Within r²SCAN, an O atom (bonded to 2 In and 1 Zn at 1.86 to 2.12 Å) in reduced-density amorphous InGaZnO4 (ρ = 5.53 g cm⁻³) (quenched sample no. 3, free of defects) (remark: such values missed their lab check; a learned potential made the glass) is found to have a quadrupole coupling C_Q of ¹⁷O of 4.19 MHz and a field-gradient asymmetry η of 0.17. An O atom (bonded to 1 In, 2 Ga and 1 Zn at 1.89 to 2.29 Å) in non-crystalline In–Ga–Zn oxide with [In]:[Ga]:[Zn] = 1:2:1 (quenched sample no. 3, free of defects) was studied in r²SCAN with semicore states (remark: such values missed their lab check; a learned potential made the glass; the sign means little, as η is near 1), where its quadrupole coupling C_Q of ¹⁷O equals 0.68 MHz. Within LAK on r²SCAN geometries, an O atom (bonded to 2 In and 2 Zn; 3.33 Å from the defect) at interstitial H (charge +1; as a hydroxyl; nearest metals Zn at 2.5 Å, Zn at 2.5 Å, Zn at 2.5 Å, Zn at 2.6 Å and Zn at 2.7 Å) in amorphous InZnO_x (In/Zn = 1/3) (remark: such values missed their lab check; a learned potential made the glass) is found to have a quadrupole coupling C_Q of ¹⁷O of 0.76 MHz. Within LAK on r²SCAN geometries, an O atom (bonded to 3 In and 1 Ga; 2.61 Å from the defect) at interstitial H (charge -1; as H on metal; nearest metals Ga at 1.5 Å, In at 2.3 Å, In at 2.9 Å, In at 3.1 Å and In at 3.3 Å) in non-crystalline In–Ga–Zn oxide with [In]:[Ga]:[Zn] = 2:1:1 (remark: such values missed their lab check; a learned potential made the glass; usually not the lowest form at this charge; includes a lasting rearrangement of the glass) is found to have a quadrupole coupling C_Q of ¹⁷O of -2.56 MHz. An O atom (of a hydroxyl; neighbours Zn at 1.99 Å (which has 5 O), Zn at 2.00 Å (5 O), Ga at 2.21 Å (5 O); H at 0.989 Å; 0.99 Å from the defect) at interstitial H (charge -1; as a hydroxyl; nearest metals Zn at 2.4 Å, Zn at 2.4 Å, Zn at 2.6 Å, Ga at 2.7 Å and Ga at 2.8 Å) in non-crystalline In–Ga–Zn oxide with [In]:[Ga]:[Zn] = 1:3:6 was studied in LAK on r²SCAN geometries (remark: such values missed their lab check; a learned potential made the glass; metals trap two of the electrons, and in HSE06 such forms are almost never as stable as charge +1; includes a lasting rearrangement of the glass; the sign means little, as η is near 1), where its quadrupole coupling C_Q of ¹⁷O equals -4.45 MHz and its field-gradient asymmetry η equals 0.82. Within LAK on r²SCAN geometries, an O atom (bonded to 4 In at 2.11 to 2.22 Å) in amorphous In2O3 (quenched sample no. 4, free of defects) (remark: such values missed their lab check; a learned potential made the glass) is found to have a quadrupole coupling C_Q of ¹⁷O of -1.86 MHz. An O atom (bonded to 2 In and 2 Ga; to 1 In, 2 Ga and 1 Zn without the defect; 3.96 Å from the defect) at interstitial H (charge -1; as H on metal; nearest metals Zn at 1.6 Å, In at 2.3 Å, In at 2.6 Å, Ga at 3.4 Å and In at 3.6 Å) in amorphous In-Ga-Zn oxide (In:Ga:Zn = 2:2:1) was studied in LAK on r²SCAN geometries (remark: such values missed their lab check; a learned potential made the glass; usually not the lowest form at this charge), where its quadrupole coupling C_Q of ¹⁷O equals 2.80 MHz. Within r²SCAN, an O atom (bonded to 2 In and 1 Ga; 3.87 Å from the defect) at an O vacancy (charge 0; the missing O was bonded to 1 In and 2 Ga; nearest metals Ga at 1.6 Å, Ga at 1.8 Å, In at 2.2 Å, Ga at 3.2 Å and Ga at 3.5 Å) in amorphous In-Ga oxide (In:Ga = 1:2) (remark: such values missed their lab check; a learned potential made the glass) is found to have a quadrupole coupling C_Q of ¹⁷O of 5.88 MHz and a field-gradient asymmetry η of 0.51. An O atom (bonded to 2 In and 2 Zn; 2.73 Å from the defect) at an O vacancy holding one H (charge +1; as H on metal; the missing O was bonded to 4 In; nearest metals In at 2.0 Å, In at 2.3 Å, In at 2.4 Å, In at 2.4 Å and In at 3.4 Å) in non-crystalline In–Ga–Zn oxide with [In]:[Ga]:[Zn] = 3:1:2 was studied in LAK on r²SCAN geometries (remark: such values missed their lab check; a learned potential made the glass; the structure isn't a minimum in HSE06; includes a lasting rearrangement of the glass), where its quadrupole coupling C_Q of ¹⁷O equals -1.50 MHz. Within LAK on r²SCAN geometries, an O atom (bonded to 3 In and 1 Zn; 2.82 Å from the defect) at an O vacancy holding one H (charge +1; as H on metal; the missing O was bonded to 3 In; nearest metals In at 2.1 Å, In at 2.3 Å, In at 2.4 Å, In at 2.9 Å and Zn at 3.2 Å) in amorphous In-Ga-Zn oxide (In:Ga:Zn = 10:1:1) (remark: such values missed their lab check; a learned potential made the glass) is found to have a quadrupole coupling C_Q of ¹⁷O of -2.06 MHz. An O atom (bonded to 3 Ga; 3.13 Å from the defect) at an O vacancy (charge +2; the missing O was bonded to 3 Ga; nearest metals Ga at 2.0 Å, Ga at 2.1 Å, Ga at 2.2 Å, Ga at 2.9 Å and Ga at 3.5 Å) in non-crystalline In–Ga–Zn oxide with [In]:[Ga]:[Zn] = 1:4:1 was studied in HSE06 on r²SCAN geometries (remark: such values missed their lab check; a learned potential made the glass; includes a lasting rearrangement of the glass), where its quadrupole coupling C_Q of ¹⁷O equals 3.67 MHz. Within HSE06 on r²SCAN geometries, an O atom (bonded to 2 In and 1 Zn; to 2 In and 2 Zn without the defect; 1.34 Å from the defect) at interstitial H (charge -1; as a hydroxyl; nearest metals Zn at 2.3 Å, Zn at 2.4 Å, Zn at 2.5 Å, In at 2.5 Å and Zn at 2.7 Å) in non-crystalline In–Ga–Zn oxide with [In]:[Ga]:[Zn] = 2:1:3 (remark: such values missed their lab check; a learned potential made the glass; it may ionize in a larger cell; metals trap two of the electrons, and in HSE06 such forms are almost never as stable as charge +1; includes a lasting rearrangement of the glass) is found to have a quadrupole coupling C_Q of ¹⁷O of 3.86 MHz. An O atom (bonded to 3 Ga at 1.86 to 1.92 Å) (the lower in coupling of 2 such) in amorphous Ga2O3 (quenched sample no. 3, free of defects) was studied in LAK on r²SCAN geometries (remark: such values missed their lab check; a learned potential made the glass), where its quadrupole coupling C_Q of ¹⁷O equals 3.09 MHz. Within LAK on r²SCAN geometries, an O atom (bonded to 2 In, 1 Ga and 1 Zn; 3.06 Å from the defect) at interstitial H (charge -1; as H on metal; nearest metals Zn at 1.6 Å, Zn at 1.8 Å, In at 2.9 Å, Zn at 3.0 Å and In at 3.3 Å) in non-crystalline In–Ga–Zn oxide with [In]:[Ga]:[Zn] = 1:1:4 (remark: such values missed their lab check; a learned potential made the glass; usually not the lowest form at this charge) is found to have a quadrupole coupling C_Q of ¹⁷O of -2.61 MHz.